Calculated properties

Within PBE, Li3AgMg2C4O12 [P1] (remark: doubtful: it includes the strain energy of another functional's geometry) is found to have an enthalpy of mixing ΔH<sub>mix</sub> from the R-3 end members Ag<sub>2</sub>MgC<sub>2</sub>O<sub>6</sub> and Li<sub>2</sub>MgC<sub>2</sub>O<sub>6</sub> of 17.99 meV atom⁻¹.
Within PBEsol, LiAgMgC<sub>2</sub>O<sub>6</sub> [No. 1] is found to have an enthalpy of mixing ΔH<sub>mix</sub> from the R-3 end members Ag<sub>2</sub>MgC<sub>2</sub>O<sub>6</sub> and Li<sub>2</sub>MgC<sub>2</sub>O<sub>6</sub> of 20.38 meV atom⁻¹.
Within PBEsol, LiAg<sub>3</sub>Mg<sub>2</sub>C<sub>4</sub>O<sub>12</sub> [No. 1] is found to have an enthalpy of mixing ΔH<sub>mix</sub> from the R-3 end members Ag<sub>2</sub>MgC<sub>2</sub>O<sub>6</sub> and Li<sub>2</sub>MgC<sub>2</sub>O<sub>6</sub> of 10.95 meV atom⁻¹.